Task: estimate the LDA result for rhombohedral Li2Zr3N4 (space group R-3m).
Answer: spin-fluctuation repulsion μs 0.05